Calculated properties

BeZnTe<sub>2</sub> (Cm, monoclinic) / r2SCAN / average volume per atom 25.5 Å^3/atom
Pt<sub>3</sub>Pd<sub>5</sub> (R-3m, rhombohedral) / r2SCAN / mean density of states in a window of roughly ±0.2 eV centred on E<sub>F</sub> 1.907 states/eV per atom